formula	symmetry	system	method	remark	surface energy [J m-2]
Ba3Si4H2	R-3m	(10-17) surface	r2SCAN+rVV10	-	0.52
(10$\bar{1}$0)-oriented NaAlS$_2$ surface	P3m1	-	r2SCAN+rVV10	may be polar	0.24
demicheleite-(Cl) (BiSCl)	Pnma	(201) surface	r2SCAN+rVV10	-	0.34
MgCd2I6	P-31m	(10-12) surface	r2SCAN+rVV10	-	0.20